DFT results

gaseous TiF4(C2H4) by PBE0-D3(BJ) -> dipole moment 1.75 D, HOMO energy -8.66 eV, calculated HOMO-LUMO gap 5.89 eV, zero-point energy 163.5 kJ/mol, standard entropy at 298 K 416 J/(mol K), harmonic wavenumber of the strongest infrared band 794 cm-1